First-principles data

MACE-MPA-0 (machine-learned potential) gives YScGa4N6 [#8] a volume of 12.9 Å³ per atom.

PBEsol predicts that Al4Sb3P [#215] has a lowest optical phonon at the zone centre (negative if imaginary) of 65.26 cm⁻¹.

r2SCAN+rVV10 gives W2Mo2SeS7 [#8] (remark: doubtful) an electron effective mass of 0.54 electron masses.

PBE predicts that NbMoCo6 [#187] (-2.4% uniaxial strain along [11-20]) has a magnetic moment of 0.24 μB per atom.